First-principles data

compound; system; functional; remark; result
α-gallium nitride; V(N)–Zn(Ga), charge +2, atom: Zn with 3 N at 1.93 to 1.94 Å, part of the defect; HSE06 ΔSCF on r2SCAN geometries; such values missed their lab check, which had only other elements; Zn 2p core-level shift with respect to Zn_Ga in the -1 charge state 2.12 eV
amorphous InGaZnO_x (In/Ga/Zn molar ratio 2/2/1); "Zn atom (neighbours O at 1.92, 1.93 and 2.05 Å; H at 1.64 Å; nearest metal In at 3.03 Å; 1.64 Å from the defect) at interstitial H (charge -1; as H on metal; nearest metals Zn at 1.6 Å, In at 1.9 Å, In at 3.0 Å, Zn at 3.3 Å and Zn at 3.3 Å)"; LAK ΔSCF on r2SCAN geometries; "not checked against measurements; a learned potential made the glass; usually not the lowest form at this charge; includes a lasting rearrangement of the glass; without the cell's charged background, about 0.2 eV higher per unit of positive charge"; Zn 2p binding energy relative to the average for zinc in the defect-free film -0.22 eV
amorphous InGaZnO4 of low density (5.53 g/cm³); "Zn atom (neighbours O at 1.97, 1.99 and 2.02 Å; H at 1.63 Å; nearest metal Zn at 2.77 Å; 1.63 Å from the defect) at interstitial H (charge -1; as H on metal; nearest metals Zn at 1.6 Å, Zn at 1.7 Å, In at 2.3 Å, Ga at 3.3 Å and Zn at 3.5 Å)"; LAK ΔSCF on r2SCAN geometries; "not checked against measurements; a learned potential made the glass; usually not the lowest form at this charge; without the cell's charged background, about 0.2 eV higher per unit of positive charge"; Zn 2p binding energy relative to the average for zinc in the defect-free film 0.06 eV
amorphous InGaZnO_x (In/Ga/Zn molar ratio 3/1/1); metal atom (of those within 4 Å) whose 1s level changes most at an O vacancy (charge +2); HSE06 ΔSCF on r2SCAN geometries; "not checked against measurements; a learned potential made the glass; without the cell's charged background, about 0.2 eV higher per unit of positive charge; some sites include a lasting rearrangement of the glass"; "average Zn 2p chemical shift at 5 zinc sites from the mean zinc binding energy in the defect-free film 0.67 eV; minimum Zn 2p core-level binding-energy shift over 5 Zn sites (relative to the Zn mean in the defect-free film) 0.43 eV; highest Zn 2p core-level shift among 5 Zn sites, relative to the mean Zn 2p binding energy of the defect-free film 1.05 eV"
amorphous InGaZnO_x (In/Ga/Zn molar ratio 2/1/2); "Zn atom (with a share of the trapped electrons; neighbours O at 1.97, 1.99 and 2.43 Å; nearest metal Zn at 2.42 Å; 3.52 Å from the defect) at interstitial H (charge -1; as a hydroxyl; nearest metals Zn at 2.6 Å, In at 2.7 Å, In at 2.7 Å, In at 2.8 Å and Zn at 3.0 Å)"; LAK ΔSCF on r2SCAN geometries; "not checked against measurements; a learned potential made the glass; metals trap two of the electrons, and in HSE06 such forms are almost never as stable as charge +1; includes a lasting rearrangement of the glass; without the cell's charged background, about 0.2 eV higher per unit of positive charge"; Zn 2p binding energy relative to the average for zinc in the defect-free film 0.23 eV
amorphous InGaZnO_x (In/Ga/Zn molar ratio 1/3/2); "Zn atom (with a share of the trapped electrons; neighbours O at 1.99, 2.08 and 2.16 Å; nearest metal Ga at 2.52 Å; 1.64 Å from the defect) at an O vacancy (charge 0; the missing O was bonded to 1 In, 1 Ga and 1 Zn; nearest metals Ga at 1.4 Å, Zn at 1.6 Å, In at 2.4 Å, Ga at 3.1 Å and In at 3.4 Å)"; HSE06 ΔSCF on r2SCAN geometries; "not checked against measurements; a learned potential made the glass"; Zn 2p binding energy relative to the average for zinc in the defect-free film -0.17 eV
amorphous In-Zn oxide (In:Zn = 1:3); "Zn atom (neighbours O at 1.91, 1.94, 2.01 and 2.06 Å; nearest metal Zn at 2.66 Å), defect-free, quenched sample 3"; r2SCAN ΔSCF; "not checked against measurements; a learned potential made the glass"; Zn 2p binding energy relative to the average for zinc in the defect-free film -0.40 eV
amorphous Ga-Zn oxide (Ga:Zn = 1:5); "Zn atom (neighbours O at 1.96, 2.02 and 2.15 Å; H at 1.62 Å; nearest metal Zn at 2.81 Å; 1.62 Å from the defect) at interstitial H (charge -1; as H on metal; nearest metals Zn at 1.6 Å, Zn at 1.7 Å, Zn at 2.2 Å, Zn at 2.8 Å and Zn at 3.2 Å)"; HSE06 ΔSCF on r2SCAN geometries; "not checked against measurements; a learned potential made the glass; usually not the lowest form at this charge; includes a lasting rearrangement of the glass; without the cell's charged background, about 0.2 eV higher per unit of positive charge"; Zn 2p binding energy relative to the average for zinc in the defect-free film 0.45 eV